formula	space group	case	functional	remark	calculated photon energy of the first bright exciton (counted from G0W0's gap) [eV]
double perovskite barium indium tantalate	-	-	the Bethe-Salpeter equation (on r²SCAN's bands, from G0W0's gap)	-	5.76
Bi2(SeO3)2(SeO4)	C2/c	-	the Bethe-Salpeter equation (on r²SCAN's bands, from G0W0's gap)	-	5.17
NaInCl4	C2/m	gap: G0W0	the Bethe-Salpeter equation (on r²SCAN's bands, from G0W0's gap)	-	4.96
Zr2(PO4)2(SO4) (zirconium phosphate sulfate)	Pc	-	the Bethe-Salpeter equation (on r²SCAN's bands, from G0W0's gap)	-	6.48
cubic K2LiAlF6	Fm-3m	-	the Bethe-Salpeter equation (on r²SCAN's bands, from G0W0's gap)	-	11.83
NdHBr2	P63/mmc	-	the Bethe-Salpeter equation (on r²SCAN's bands, from G0W0's gap)	4f levels left out	5.15
orthorhombic calcium zirconate	Pnma	gap: G0W0	the Bethe-Salpeter equation (on r²SCAN's bands, from G0W0's gap)	-	5.75
Nb6Mg4O19	I23	-	the Bethe-Salpeter equation (on r²SCAN's bands, from G0W0's gap)	-	3.56
VMg2N3	Cmc21	gap: G0W0	the Bethe-Salpeter equation (on r²SCAN's bands, from G0W0's gap)	-	3.07
lithium niobate-type magnesium titanate	-	gap: G0W0	the Bethe-Salpeter equation (on r²SCAN's bands, from G0W0's gap)	-	4.95
rock-salt magnesium oxide	-	-	the Bethe-Salpeter equation (on r²SCAN's bands, from G0W0's gap)	-	7.67
In2Sc4O9	P-3c1	-	the Bethe-Salpeter equation (on r²SCAN's bands, from G0W0's gap)	-	5.64
orthorhombic magnesium silicon nitride	-	-	the Bethe-Salpeter equation (on r²SCAN's bands, from G0W0's gap)	-	6.54
TaZn2N3	Cmc21	-	the Bethe-Salpeter equation (on r²SCAN's bands, from G0W0's gap)	-	3.66
NdNa3Br6	R-3	gap: G0W0	the Bethe-Salpeter equation (on r²SCAN's bands, from G0W0's gap)	4f levels left out	5.90
TiK2Si3O9	R3	-	the Bethe-Salpeter equation (on r²SCAN's bands, from G0W0's gap)	-	4.62
Y3InO6	Ia-3	gap: G0W0	the Bethe-Salpeter equation (on r²SCAN's bands, from G0W0's gap)	-	4.27
Sc2Ge2O7	Fd-3m	-	the Bethe-Salpeter equation (on r²SCAN's bands, from G0W0's gap)	-	5.83
λ-neodymium orthoborate	-	-	the Bethe-Salpeter equation (on r²SCAN's bands, from G0W0's gap)	4f levels left out	6.85
spinel zinc cobaltite	-	-	the Bethe-Salpeter equation (on r²SCAN's bands, from G0W0's gap)	-	2.29
Sr5(AsO4)3F	P63/m	gap: G0W0	the Bethe-Salpeter equation (on r²SCAN's bands, from G0W0's gap)	-	6.56